## Tl2Ba3O5Br2 (space group I4/mmm)
DFT-HSE06 results
formation energy: -1.79 eV atom⁻¹

## N4Sc5 (space group R-3m, no. 166)
DFT-r2SCAN results
formation energy: -1.94 eV atom⁻¹